Computed values

According to PET-OMat-S (machine-learned potential), Cr3Al4 (space group I4/mmm, no. 139) has an atomic volume of 13.6 A^3/atom.